Simulation summary

Crystal & Symmetry & Method & Remark & Mixing enthalpy with respect to P$\bar{3}$m1 PtS$_2$ and P$\bar{3}$m1 PtTe$_2$ [meV per atom] \\
\hline
Pt$_4$Te$_5$S$_3$ & #156 & DFT (LDA) & doubtful: it includes the strain energy of another functional's geometry & 47.93 \\